We ran HSE06 on Cd4Ge2O7(O3) (Imm2) (temperature: 300) and found that its lattice thermal conductivity in its best direction at 300 K by the Boltzmann equation in HSE06 is 2.79 W/(m K), its mean lattice thermal conductivity with one isotope of each element at 300 K by the Boltzmann equation in HSE06 is 2.58 W/(m K), its share of the heat-carrying phonons' scattering that is by four-phonon collisions at 300 K by the Boltzmann equation in HSE06 is 23.0 %, its free path beyond which half of the heat is carried at 300 K by the Boltzmann equation in HSE06 is 53.0 nm, its lattice thermal conductivity along a at 300 K by the Boltzmann equation in HSE06 is 2.54 W/(m K) and its lattice thermal conductivity along b at 300 K by the Boltzmann equation in HSE06 is 2.37 W/(m K).

We ran HSE06 on orthorhombic ordered CdSe$_{0.8}$S$_{0.2}$ (Imm2, no. 44) (temperature: 300) and found that its lattice thermal conductivity in its best direction at 300 K by the Boltzmann equation in HSE06 is 8.98 W/(m K), its mean lattice thermal conductivity with one isotope of each element at 300 K by the Boltzmann equation in HSE06 is 8.29 W/(m K), its share of the heat-carrying phonons' scattering that is by four-phonon collisions at 300 K by the Boltzmann equation in HSE06 is 33.5 %, its free path beyond which half of the heat is carried at 300 K by the Boltzmann equation in HSE06 is 271.4 nm, its lattice thermal conductivity along a at 300 K by the Boltzmann equation in HSE06 is 8.38 W/(m K) and its lattice thermal conductivity along b at 300 K by the Boltzmann equation in HSE06 is 7.09 W/(m K).

When CaThV2O8 (I-4m2) is calculated with HSE06, the lattice thermal conductivity in its best direction at 300 K by the Boltzmann equation in HSE06 is 6.97 W/(m K) and the rise in the lattice thermal conductivity in HSE06 at 300 K with one isotope of each element is 0.16 %.

When orthorhombic AlRbF$_{4}$ (Pmmn, no. 59) (temperature: 300) is calculated with HSE06, the lattice thermal conductivity in its best direction at 300 K by the Boltzmann equation in HSE06 is 3.80 W/(m K), the mean lattice thermal conductivity with one isotope of each element at 300 K by the Boltzmann equation in HSE06 is 2.79 W/(m K), the share of the heat-carrying phonons' scattering that is by four-phonon collisions at 300 K by the Boltzmann equation in HSE06 is 19.5 %, the free path beyond which half of the heat is carried at 300 K by the Boltzmann equation in HSE06 is 2.1 nm, the lattice thermal conductivity along a at 300 K by the Boltzmann equation in HSE06 is 3.74 W/(m K) and the lattice thermal conductivity along b at 300 K by the Boltzmann equation in HSE06 is 3.80 W/(m K).

When rhombohedral Ge$_{3}$Te$_{4}$ (R$\bar{3}$m, no. 166) (temperature: 300) is calculated with HSE06+D3 (remark: without scattering by electrons; metallic, and in good metals electrons carry most of the heat; the lattice part leaves out scattering by electrons, so may be too high), the lattice thermal conductivity in its best direction at 300 K by the Boltzmann equation in HSE06 is 3.32 W/(m K), the mean lattice thermal conductivity with one isotope of each element at 300 K by the Boltzmann equation in HSE06 is 2.72 W/(m K), the lattice thermal conductivity along a at 300 K by the Boltzmann equation in HSE06 is 3.32 W/(m K), the lattice thermal conductivity along b at 300 K by the Boltzmann equation in HSE06 is 3.32 W/(m K) and the lattice thermal conductivity along c at 300 K by the Boltzmann equation in HSE06 is 1.37 W/(m K).

When stannite-type HgCu$_{2}$GeS$_{4}$ is calculated with HSE06, the lattice thermal conductivity in its best direction at 300 K by the Boltzmann equation in HSE06 is 2.57 W/(m K).

We ran HSE06 on tetragonal BeZn$_{4}$S$_{5}$ (I$\bar{4}$m2, no. 119) and found that its lattice thermal conductivity in its best direction at 300 K by the Boltzmann equation in HSE06 is 21.10 W/(m K).

When orthorhombic ZrLa$_{2}$O$_{5}$ (Pnma, no. 62) (temperature: 300) is calculated with HSE06, the lattice thermal conductivity in its best direction at 300 K by the Boltzmann equation in HSE06 is 7.10 W/(m K), the mean lattice thermal conductivity with one isotope of each element at 300 K by the Boltzmann equation in HSE06 is 4.75 W/(m K), the share of the heat-carrying phonons' scattering that is by four-phonon collisions at 300 K by the Boltzmann equation in HSE06 is 3.7 %, the free path beyond which half of the heat is carried at 300 K by the Boltzmann equation in HSE06 is 59.8 nm, the lattice thermal conductivity along a at 300 K by the Boltzmann equation in HSE06 is 3.46 W/(m K) and the lattice thermal conductivity along b at 300 K by the Boltzmann equation in HSE06 is 7.10 W/(m K).

When rhombohedral GaInZnO$_{4}$ (R3m, no. 160) (temperature: 300) is calculated with HSE06, the lattice thermal conductivity in its best direction at 300 K by the Boltzmann equation in HSE06 is 25.33 W/(m K), the mean lattice thermal conductivity with one isotope of each element at 300 K by the Boltzmann equation in HSE06 is 23.20 W/(m K), the share of the heat-carrying phonons' scattering that is by four-phonon collisions at 300 K by the Boltzmann equation in HSE06 is 5.1 %, the free path beyond which half of the heat is carried at 300 K by the Boltzmann equation in HSE06 is 132.5 nm, the lattice thermal conductivity along a at 300 K by the Boltzmann equation in HSE06 is 25.33 W/(m K) and the lattice thermal conductivity along b at 300 K by the Boltzmann equation in HSE06 is 25.33 W/(m K).

When β-Si$_{3}$N$_{4}$ is calculated with HSE06, the lattice thermal conductivity in its best direction at 300 K by the Boltzmann equation in HSE06 is 325.13 W/(m K).

We ran HSE06 on orthorhombic SnMgN$_{2}$ and found that its lattice thermal conductivity in its best direction at 300 K by the Boltzmann equation in HSE06 is 48.97 W/(m K).

We ran HSE06 on rhombohedral Nd$_{3}$PbO$_{6}$ (R$\bar{3}$, no. 148) (temperature: 300) and found that its lattice thermal conductivity in its best direction at 300 K by the Boltzmann equation in HSE06 is 4.22 W/(m K), its mean lattice thermal conductivity with one isotope of each element at 300 K by the Boltzmann equation in HSE06 is 4.05 W/(m K), its share of the heat-carrying phonons' scattering that is by four-phonon collisions at 300 K by the Boltzmann equation in HSE06 is 8.1 %, its free path beyond which half of the heat is carried at 300 K by the Boltzmann equation in HSE06 is 77.7 nm, its lattice thermal conductivity along a at 300 K by the Boltzmann equation in HSE06 is 3.94 W/(m K) and its lattice thermal conductivity along b at 300 K by the Boltzmann equation in HSE06 is 3.94 W/(m K).